{"compound": "Pb3VCl8", "space_group": "C222", "method": "r²SCAN+U+rVV10", "hole effective density of states (Nv) at 300 K [per cm³]": 1.1e+20, "energy separation to the next valence band of the same spin [eV]": 0.03, "energy separation between the spin-up and spin-down valence-band maxima [eV]": 1.23}